DFT results

* V_O defect in amorphous In-Zn oxide, In/Zn = 1/5, Fermi level at the conduction band minimum, against ½O2: HISS (remark: a learned potential made the glass; not checked against measurements) σ over samples of min E_f + Em (long-range), charge +2 0.29 eV